Simulation summary

With harmonic transition-state theory on r2SCAN+rVV10//rev-vdW-DF2, we obtain for loss of one H atom from adsorbed AlH3Br to the surface, forming AlH2Br* and H*, on Al-terminated Al3Ta(110) (remark: the same calculation in rev-vdW-DF2 missed its lab check on barriers) a lg(k_fwd/s⁻¹) at 200 °C of 10.8, a lg(k_fwd/s⁻¹) at 300 °C of 11.2, a lg(k_fwd/s⁻¹) at 400 °C of 11.6 and a log10 kb (s⁻¹ per site, unit coverages) at 300 °C of 12.2.
Calculations on a 3-layer stack of MoS2 in AbA BcB CaC stacking (sites lettered from the bottom, anions in capitals) with r2SCAN+rVV10 (remark: not checked against measurements) yield a layer-projected weight of the conduction band minimum (CBM) on layer 2 from the bottom of 0.00 % and a layer-projected weight of the conduction band minimum (CBM) on layer 3 from the bottom of 0.00 %.
With optB88-vdW//r2SCAN+rVV10, we obtain for the reaction Hf(NMe2)4 → C8H23HfN4* + H* (by C-H scission; Hf(NMe2)4 = tetrakis(dimethylamido)hafnium) at a full inhibitor layer of ethanethiol (bound by EtSH → C2H5S* + ½ H2; 6.1 per nm²), less one molecule per cell, on bare Cu(111) (1.48 nm² cell) (remark: not checked against measurements; an unconfirmed saddle) an ETS relative to the separated reactants of 0.42 eV and an Ea from the adsorbed state of 1.38 eV.
With r2SCAN+rVV10, we obtain for triisobutylaluminium adsorbed on bare Mo(110) (1.54 nm² cell) a difference in cell dipole moment, after minus before adsorption (positive if its positive end points outward) of 0.79 e Å, an adsorbate-induced work function shift of -0.96 eV, a ZPE correction to E_ads of -0.11 eV and a molar entropy of adsorption (harmonic) at 250 °C and 1 bar of -244 J/(mol K).
Calculations on substitutional La on the Al site at the 180° domain wall lying in the (10-10) plane of wurtzite AlN (zigzag IDB*, defect charge 0 e, 1 defect/93 Å² of domain wall) with PBEsol on r2SCAN+rVV10 geometries (remark: not checked against measurements; a deeper place may be missing) yield an energy of attraction between the defect and the domain wall (negative if they repel) of 0.041 eV.
With CCSD(T)//ωB97X-D3(BJ), we obtain for the electron-induced ion-pair dissociation of gaseous SiCl3(NSi2H6) into the SiCl3⁻ anion and a rearranged NSi2H6⁺ cation (remark: not checked against measurements) a reaction threshold energy from thermochemistry at 0 K of 7.90 eV.
Calculations on wurtzite Zn0.67Mg0.33O with uncompensated vacancies on 4.17% of the O sites (stress-free, one quasi-random Zn32Mg16O46 cell, single domain) with r2SCAN (remark: not checked against measurements) yield an elastic stiffness constant C11 of 198 GPa, an elastic stiffness constant C12 of 109 GPa, an elastic stiffness constant C13 of 95 GPa, an elastic stiffness constant C33 of 178 GPa and an elastic stiffness constant C44 of 45 GPa.
Calculations on Bi⁺ production in the gas phase through e⁻ + BiI → Bi⁺ + I + 2e⁻ with CCSD(T)//ωB97X-D3(BJ) (remark: not checked against measurements; an atom's spin-orbit lowering may be too small) yield a reaction threshold energy from thermochemistry at 0 K of 9.23 eV.